First-principles data

Crystal & Space group & System & Functional & Remark & Result \\
\hline
Ba$_2$TeSe$_2$ & I4/mmm, no. 139 & conduction-band electrons & r2SCAN + spin-orbit coupling & - & Seebeck coefficient at 600 K (doping 1e+18 per cm³) -588 μV/K; Seebeck coefficient at 600 K (doping 1e+19 per cm³) -391 μV/K; Seebeck coefficient at 600 K (doping 1e+20 per cm³) -207 μV/K; Seebeck coefficient at 600 K (doping 1e+21 per cm³) -75 μV/K \\
stannite SnCdCu$_2$Te$_4$ & - & conduction-band electrons & HSE06 + spin-orbit coupling & - & Seebeck coefficient at 300 K (doping 1e+18 per cm³) -371 μV/K; Seebeck coefficient at 300 K (doping 1e+19 per cm³) -183 μV/K; Seebeck coefficient at 300 K (doping 1e+20 per cm³) -57 μV/K \\
MgInAlS4 & I-4 & - & r2SCAN & - & mean phonon frequency (Mg) 253 cm-1; mean phonon frequency (In) 125 cm-1; mean phonon frequency (Al) 336 cm-1; mean phonon frequency (S) 248 cm-1 \\
Cs$_3$Sb$_2$I$_9$ & P6$_3$/mmc, no. 194 & - & r2SCAN+rVV10 & - & mean on site force constant (Cs) 11 N/m; mean on site force constant (Sb) 104 N/m; mean on site force constant (I) 40 N/m \\
wurtz-stannite FeCu$_2$SiS$_4$ & - & - & r2SCAN & - & nearest neighbours (Si–S) 2.14 Å; nearest neighbours (Cu–S) 2.28 Å; nearest neighbours (Fe–S) 2.30 Å \\
HoBi2O4Br & P4/mmm & electrons & r2SCAN + spin-orbit coupling & - & highest power factor over relaxation time (300 K) 2.4 ×10¹⁰ W/(m K² s); highest power factor over relaxation time (600 K) 6.4 ×10¹⁰ W/(m K² s); highest power factor over relaxation time (900 K) 11 ×10¹⁰ W/(m K² s) \\
Cu3NbTe3S & R3m & - & r2SCAN+rVV10 & without LO-TO splitting & top optical phonon 407 cm⁻¹ \\
Sm3AgSiS7 & P63 & at 600 K & r2SCAN & - & median free path (heat carriers) 12 nm; median speed (heat carriers) 2.3 km/s; median lifetime (heat carriers) 5.8 ps \\
TiRh$_2$CoO$_6$ & R3, no. 146 & - & r2SCAN+U and HSE06 & signs depend on the cell's orientation & piezoelectric strain coefficient (d11) 2.7 pC/N; piezoelectric strain coefficient (d14) 2.8 pC/N; piezoelectric strain coefficient (d15) -11.8 pC/N; piezoelectric strain coefficient (d22) 1.4 pC/N; piezoelectric strain coefficient (d31) -2.5 pC/N; piezoelectric strain coefficient (d33) 2.2 pC/N \\
Pr$_2$O$_2$Te & I4/mmm, no. 139 & - & r2SCAN & - & electron Frohlich coupling 3.39; electron polaron binding 120 meV; electron polaron mass 4.3 m_e; hole Frohlich coupling 2.05; hole polaron binding 71 meV; hole polaron mass 0.94 m_e \\
La$_4$N$_2$S$_3$ & C2/c, no. 15 & - & r2SCAN & - & mean phonon frequency (La) 123 cm-1; mean phonon frequency (N) 412 cm-1; mean phonon frequency (S) 191 cm-1 \\
LiCa$_2$C$_3$H & P4/mbm, no. 127 & valence-band holes & HSE06 + spin-orbit coupling & - & Seebeck coefficient at 900 K (doping 1e+18 per cm³) 544 μV/K; Seebeck coefficient at 900 K (doping 1e+19 per cm³) 348 μV/K; Seebeck coefficient at 900 K (doping 1e+20 per cm³) 172 μV/K; Seebeck coefficient at 900 K (doping 1e+21 per cm³) 94 μV/K \\
Sr2H3I & P-3m1 & holes & r2SCAN + spin-orbit coupling & - & Seebeck coefficient at 900 K (doping 1e+18 per cm³) 580 μV/K; Seebeck coefficient at 900 K (doping 1e+19 per cm³) 383 μV/K; Seebeck coefficient at 900 K (doping 1e+20 per cm³) 190 μV/K \\
ZnGeAs2 & P-4m2 & at 300 K & r2SCAN & - & median free path (heat carriers) 200 nm; median speed (heat carriers) 2.6 km/s; median lifetime (heat carriers) 75 ps \\
Rb2Zn3S4 & Ibam & holes & r2SCAN + spin-orbit coupling & - & Seebeck coefficient at 900 K (doping 1e+18 per cm³) 818 μV/K; Seebeck coefficient at 900 K (doping 1e+19 per cm³) 619 μV/K; Seebeck coefficient at 900 K (doping 1e+20 per cm³) 421 μV/K; Seebeck coefficient at 900 K (doping 1e+21 per cm³) 222 μV/K \\
CrCuBaTe$_3$ & P2$_1$/m, no. 11 & absolute temperature 300 K & r2SCAN+rVV10 & - & lattice thermal conductivity (a) 1.2 W/(m K); lattice thermal conductivity (b) 2.8 W/(m K); lattice thermal conductivity (c) 1.4 W/(m K) \\